K2H2AlOF5 (Cmcm, #63), zinc-on-aluminum substitution (ZnAl), 1 out of 4 / r²SCAN+D3(BJ) (remark: doubtful: it relaxed to a cell whose proportions differ from the given one's by over 8%) / total spin magnetic moment of the cell 1 μ_B / maximum atom-resolved spin moment 0.270 μ_B
Pd2Mg4Ca(0 0 1) surface (P4_2/mnm, #136), thickness t = 11.0 Å / r2SCAN / D(E) averaged from about 0.2 eV below to about 0.2 eV above E_F 0.473 states/eV per atom